With r²SCAN+rVV10, we obtain for SrAg₂ThBr₈ (P1̄) an energy of formation of -1.50 eV/atom.
Calculations on rhombohedral Ca$_{2}$Zn$_{7}$ (R-3m) with r2SCAN yield an energy of formation of -0.28 eV/atom.
With r2SCAN, we obtain for rhombohedral Sc$_{2}$CoRu$_{3}$ (R-3m) an energy of formation of -0.36 eV/atom.
With r2SCAN, we obtain for tetragonal CrNi$_{6}$Zn (P4/mmm) an energy of formation of -0.06 eV/atom.